At the AM05 level, RbMgCuTe2 (space group I-4m2, No. 119) shows a shear modulus (Hill average) of 11.53 GPa, a Young's modulus (Hill average) of 29.47 GPa, an elastic constant C11 of 55.91 GPa, an elastic constant C12 of 6.75 GPa and an elastic constant C13 of 11.19 GPa. At the DFT-PBEsol level, MgHgPb2As4 (space group I-4) shows a shear modulus (Hill average) of 17.43 GPa, a Young's modulus (Hill average) of 46.59 GPa, an elastic constant C11 of 61.08 GPa, an elastic constant C12 of 41.24 GPa, an elastic constant C13 of 39.93 GPa and an elastic constant C33 of 63.28 GPa. At the SevenNet-0 (machine-learned potential) level, Sc2Pd3Ag (space group P4mm, No. 99) shows a shear modulus (Hill average) of 21.79 GPa, a Young's modulus (Hill average) of 61.63 GPa, an elastic constant C11 of 134.7 GPa, an elastic constant C12 of 124.9 GPa, an elastic constant C13 of 98.00 GPa and an elastic constant C33 of 164.1 GPa. According to DFT-PBEsol, CdZn3S3Te (space group R3m, No. 160) has a shear modulus (Hill average) of 25.69 GPa, a Young's modulus (Hill average) of 68.13 GPa, an elastic constant C11 of 107.9 GPa, an elastic constant C12 of 50.39 GPa and an elastic constant C13 of 40.12 GPa. According to PET-OMat-S (machine-learned potential), Zr2Ru3IrSi2Ge (space group Amm2) has a shear modulus (Hill average) of 79.37 GPa, a Young's modulus (Hill average) of 210.7 GPa, a Poisson's ratio (Hill average) of 0.327, a longitudinal speed of sound in a polycrystal of 5.668 km/s, a transverse speed of sound in a polycrystal of 2.872 km/s and an elastic Debye temperature of 384.7 K. At the SevenNet-0 (machine-learned potential) level, TaPd7 (space group I4/mmm, No. 139) shows a shear modulus (Hill average) of 45.14 GPa, a Young's modulus (Hill average) of 124.3 GPa, an elastic constant C11 of 206.7 GPa, an elastic constant C12 of 149.4 GPa, an elastic constant C13 of 148.5 GPa and an elastic constant C33 of 202.7 GPa. At the MACE-MPA-0 (machine-learned potential) level, V7Cu (space group I4/mmm, No. 139) shows a shear modulus (Hill average) of 46.08 GPa, a Young's modulus (Hill average) of 126.0 GPa, an elastic constant C11 of 226.6 GPa, an elastic constant C12 of 126.1 GPa, an elastic constant C13 of 126.1 GPa and an elastic constant C33 of 210.1 GPa. At the MACE-MPA-0 (machine-learned potential) level, AlGaV2O8 (space group Cm, No. 8) shows a shear modulus (Hill average) of 57.12 GPa, a Young's modulus (Hill average) of 150.0 GPa, a Poisson's ratio (Hill average) of 0.313, a longitudinal speed of sound in a polycrystal of 7.315 km/s, a transverse speed of sound in a polycrystal of 3.817 km/s and an elastic Debye temperature of 562.8 K. According to PET-MAD-S 1.6 (machine-learned potential), Mg2Ge2P3As (space group Amm2) (P1 order with 50% unlike pairs) has a shear modulus (Hill average) of 22.63 GPa, a Young's modulus (Hill average) of 59.81 GPa, a highest zone-centre vibration of the computed cell of 457.9 cm⁻¹, an energy relative to the C2 order of 109.8 meV/atom, a Poisson's ratio (Hill average) of 0.322 and a longitudinal speed of sound in a polycrystal of 5.163 km/s. According to MACE-MPA-0 (machine-learned potential), Ta3Ru4Cu (space group Pmmm, No. 47) has a shear modulus (Hill average) of 96.83 GPa, a Young's modulus (Hill average) of 258.1 GPa, a Poisson's ratio (Hill average) of 0.333, a longitudinal speed of sound in a polycrystal of 5.281 km/s, a transverse speed of sound in a polycrystal of 2.645 km/s and an elastic Debye temperature of 356.9 K. At the PET-OMAD-S (machine-learned potential) level, VWSi2C4 (space group P3m1) shows a shear modulus (Hill average) of 75.95 GPa, a Young's modulus (Hill average) of 204.2 GPa, an elastic constant C11 of 345.8 GPa, an elastic constant C12 of 133.7 GPa, an elastic constant C13 of 151.6 GPa and an elastic constant C33 of 418.4 GPa. According to CHGNet 0.3.0 (machine-learned potential), Gd2CrO6 (space group I-42m, No. 121) has a shear modulus (Hill average) of 11.07 GPa, a Young's modulus (Hill average) of 32.06 GPa, an elastic constant C11 of 137.3 GPa, an elastic constant C12 of 92.07 GPa, an elastic constant C13 of 81.97 GPa and an elastic constant C33 of 150.6 GPa. At the PET-OMat-S (machine-learned potential) level, Mn3Fe6Ni4Pt2 (space group P-1, No. 2) shows a shear modulus (Hill average) of 81.14 GPa, a Young's modulus (Hill average) of 193.3 GPa, a Poisson's ratio (Hill average) of 0.192, a longitudinal speed of sound in a polycrystal of 4.472 km/s, a transverse speed of sound in a polycrystal of 2.762 km/s and an elastic Debye temperature of 399.4 K. At the PET-OMat-S (machine-learned potential) level, W2Co3Al (space group P4/mmm, No. 123) shows a shear modulus (Hill average) of 125.1 GPa, a Young's modulus (Hill average) of 318.6 GPa, an elastic constant C11 of 434.6 GPa, an elastic constant C12 of 122.7 GPa, an elastic constant C13 of 164.9 GPa and an elastic constant C33 of 344.4 GPa. At the DFT-PBEsol level, In2Al4As3Sb3 (space group P3m1) shows a shear modulus (Hill average) of 28.10 GPa, a Young's modulus (Hill average) of 72.27 GPa, an elastic constant C11 of 97.75 GPa, an elastic constant C12 of 38.45 GPa, an elastic constant C13 of 31.63 GPa and an elastic constant C33 of 107.1 GPa. According to DFT-PBEsol, Ru2CoPtNi2 (space group P4mm, No. 99) has a shear modulus (Hill average) of 136.8 GPa, a Young's modulus (Hill average) of 352.5 GPa, an elastic constant C11 of 485.7 GPa, an elastic constant C12 of 157.5 GPa, an elastic constant C13 of 212.9 GPa and an elastic constant C33 of 371.6 GPa.